DFT results

* bare Ru(0001), ordered monolayer of the sulfonic acid C18H38O3S (R-SO3H → RSO3* + ½ H2, R = octadecyl), 3.97 molecules per nm², 1 per cell: r2SCAN+rVV10 on rev-vdW-DF2 geometries (remark: not checked against measurements) monolayer formation energy per molecule from the uncoated substrate and the vapor (negative values favorable) -3.59 eV, substrate work function before coating 5.17 eV
* (100)-oriented silicon (2x1 reconstruction, each dimer atom passivated by one hydrogen atom), ordered monolayer of the alkene C8H3F5 (Si-H* + R-CH=CH2 → Si-CH2CH2R*, R = pentafluorophenyl), coverage 3.38 molecules nm⁻², 2 per surface cell: rev-vdW-DF2 (remark: not checked against measurements) monolayer formation energy per molecule from the uncoated substrate and the vapor (negative values favorable) -1.76 eV, area-normalized reaction energy with respect to the uncoated substrate and the vapor (negative values favorable) -6.0 eV/nm²
* bare α-Al2O3(0001), ordered monolayer of the phosphonic acid C8H19O3P (R-PO(OH)2 → RPO3H* + H*, R = octyl, H* on a surface anion), 2.56 molecules per nm², 1 per cell: rev-vdW-DF2 (remark: not checked against measurements; protons moved, so the layer isn't quite the equation's product; includes a rearrangement of the surface) monolayer formation energy per molecule from the uncoated substrate and the vapor (negative values favorable) -4.82 eV, area-normalized reaction energy with respect to the uncoated substrate and the vapor (negative values favorable) -12.3 eV/nm²
* clean copper (100) surface, ordered monolayer of the carboxylic acid C13H26O2 (R-COOH → RCOO* + ½ H2, R = dodecyl), coverage 5.26 molecules nm⁻², 2 per surface cell: r2SCAN+rVV10 on rev-vdW-DF2 geometries (remark: not checked against measurements) monolayer formation energy per molecule from the uncoated substrate and the vapor (negative values favorable) -2.16 eV, substrate work function before coating 4.66 eV
* clean molybdenum (110) surface, ordered monolayer of the thiol C11H24S (R-SH → RS* + ½ H2, R = undecyl), coverage 3.58 molecules nm⁻², 1 per surface cell: optB88-vdW on rev-vdW-DF2 geometries (remark: not checked against measurements) monolayer formation energy per molecule from the uncoated substrate and the vapor (negative values favorable) -3.65 eV
* β-Si$_{3}$N$_{4}$(0001) (6.0 OH/nm², 6.0 NH/nm²), ordered monolayer of the silanetriol C8H20O3Si (O-H* + R-Si(OH)3 → O-Si(OH)2R* + H2O, R = octyl), coverage 4 molecules nm⁻², 2 per surface cell: rev-vdW-DF2 (remark: not checked against measurements; the silanes aren't cross-linked) monolayer formation energy per molecule from the uncoated substrate and the vapor (negative values favorable) -0.96 eV, area-normalized reaction energy with respect to the uncoated substrate and the vapor (negative values favorable) -3.8 eV/nm²
* bare Au(111), ordered monolayer of the thiol C18H38S (R-SH → RS* + ½ H2, R = octadecyl), 5.49 molecules per nm², 2 per cell: r2SCAN+rVV10 on rev-vdW-DF2 geometries (remark: not checked against measurements; without the metal adatoms that real thiolates bind; without the herringbone reconstruction) monolayer formation energy per molecule from the uncoated substrate and the vapor (negative values favorable) -1.99 eV
* clean monoclinic HfO$_{2}$(-111), ordered monolayer of the phosphonic acid C6H6F9O3P (R-PO(OH)2 → RPO3H* + H*, R = 1H,1H,2H,2H-perfluorohexyl, H* on a surface anion), coverage 2.29 molecules nm⁻², 1 per surface cell: BEEF-vdW on rev-vdW-DF2 geometries (remark: not checked against measurements; protons moved, so the layer isn't quite the equation's product) monolayer formation energy per molecule from the uncoated substrate and the vapor (negative values favorable) -3.49 eV
* α-cristobalite SiO$_{2}$(101) with 4.9 Q³ silanols per nm², ordered monolayer of the silanetriol C11H27NO3Si (O-H* + R-Si(OH)3 → O-Si(OH)2R* + H2O, R = 11-aminoundecyl), coverage 4.9 molecules nm⁻², 2 per surface cell: r2SCAN+rVV10 on rev-vdW-DF2 geometries (remark: not checked against measurements; the silanes aren't cross-linked) monolayer formation energy per molecule from the uncoated substrate and the vapor (negative values favorable) -1.62 eV
* pristine (100) face of TiN, ordered monolayer of the thiol C11H24OS (R-SH → RS* + ½ H2, R = 11-hydroxyundecyl), coverage 3.2 molecules nm⁻², 2 per surface cell: optB88-vdW on rev-vdW-DF2 geometries (remark: not checked against measurements) monolayer formation energy per molecule from the uncoated substrate and the vapor (negative values favorable) -2.56 eV
* clean iridium (111) surface, ordered monolayer of the phosphonic acid C12H27O3P (R-PO(OH)2 → RPO3H* + ½ H2, R = dodecyl), coverage 3.93 molecules nm⁻², 1 per surface cell: r2SCAN+rVV10 on rev-vdW-DF2 geometries (remark: not checked against measurements; a thicker slab probably binds a little more strongly) monolayer formation energy per molecule from the uncoated substrate and the vapor (negative values favorable) -2.49 eV
* clean tungsten (110) surface, ordered monolayer of the amine C18H39N (R-NH2 → RNH2*, R = octadecyl), coverage 4.72 molecules nm⁻², 1 per surface cell: optB88-vdW on rev-vdW-DF2 geometries (remark: not checked against measurements) monolayer formation energy per molecule from the uncoated substrate and the vapor (negative values favorable) -3.18 eV
* bare monoclinic WO3(001), ordered monolayer of the sulfonic acid C8H18O3S (R-SO3H → RSO3* + H*, R = octyl, H* on a surface anion), 3.69 molecules per nm², 2 per cell: BEEF-vdW on rev-vdW-DF2 geometries (remark: not checked against measurements) monolayer formation energy per molecule from the uncoated substrate and the vapor (negative values favorable) -1.20 eV
* 4H-SiC(0001), with one OH on each top Si atom, ordered monolayer of the aminosilane C22H49NSi (O-H* + R-SiMe2(NMe2) → O-SiMe2R* + HNMe2, R = octadecyl), 2.04 molecules per nm², 1 per cell: r2SCAN+rVV10 on rev-vdW-DF2 geometries (remark: not checked against measurements; on the hexagonally stacked one of this polytype's two terraces) monolayer formation energy per molecule from the uncoated substrate and the vapor (negative values favorable) -1.61 eV
* clean (101) facet of anatase-phase TiO$_{2}$, ordered monolayer of the amine C18H39N (R-NH2 → RNH2*, R = octadecyl), coverage 2.58 molecules nm⁻², 1 per surface cell: optB88-vdW on rev-vdW-DF2 geometries (remark: not checked against measurements) monolayer formation energy per molecule from the uncoated substrate and the vapor (negative values favorable) -3.37 eV
* pristine (111) face of Cu$_{2}$O, ordered monolayer of the carboxylic acid C3H6O2 (R-COOH → RCOO* + H*, R = ethyl, H* on a surface anion), coverage 4.84 molecules nm⁻², 3 per surface cell: rev-vdW-DF2 (remark: not checked against measurements; a non-stoichiometric surface may be more stable; not every molecule is bonded to the surface; protons moved, so the layer isn't quite the equation's product; includes a rearrangement of the surface) monolayer formation energy per molecule from the uncoated substrate and the vapor (negative values favorable) -1.41 eV, area-normalized reaction energy with respect to the uncoated substrate and the vapor (negative values favorable) -6.8 eV/nm²
* bare Ag(111), ordered monolayer of the carboxylic acid C19H38O2 (R-COOH → RCOO* + ½ H2, R = octadecyl), 4.63 molecules per nm², 1 per cell: rev-vdW-DF2 (remark: not checked against measurements) monolayer formation energy per molecule from the uncoated substrate and the vapor (negative values favorable) -1.67 eV, area-normalized reaction energy with respect to the uncoated substrate and the vapor (negative values favorable) -7.7 eV/nm², substrate work function before coating 4.77 eV